HSE06@PBE run on In5Ga3Se5S3 (No. 6), (001) biaxial strain, ε = +1% finished: calculated minimum direct band gap = 1.174 eV
GW (G₀W₀@PBE) run on KNaCl2 (P-3m1), +0.75% biaxial strain in the (0001) plane finished: calculated minimum direct band gap = 7.800 eV
HSE06 hybrid DFT run on InGaAl2S5O (P1) finished: calculated minimum direct band gap = 2.590 eV
HSE06@PBE run on ordered Ga0.5Al0.5N (No. 160) finished: calculated minimum direct band gap = 4.028 eV
GW (G₀W₀@PBE) run on ordered Ge0.5Si0.5O2 (No. 65), +2% axial strain along [001] at fixed cross-section finished: calculated minimum direct band gap = 4.918 eV
HSE06 hybrid DFT run on Pb2HfTiO6 (No. 99) finished: calculated minimum direct band gap = 3.990 eV
DFT (PBEsol) run on HgCd5Se5Te (Cm) (remark: doubtful: the gap is so narrow that the bands may be crossed or inverted) finished: calculated minimum direct band gap = 0.093 eV
HSE06 hybrid DFT run on InSb3Te6, nanosheet finished: calculated minimum direct band gap = 1.074 eV
r2SCAN meta-GGA run on ordered ZrS1.5Se0.5, nanosheet finished: calculated minimum direct band gap = 1.281 eV
DFT (PBE) run on ordered Sc0.75Ga0.25N (No. 12) finished: calculated minimum direct band gap = 0.534 eV
DFT (PBE) run on GaB4P5 (Cm), +1.2% shear strain between [001] and [010] finished: calculated minimum direct band gap = 0.633 eV
GLLB-SC run on WMoSe2Te2 (No. 187) finished: calculated minimum direct band gap = 1.038 eV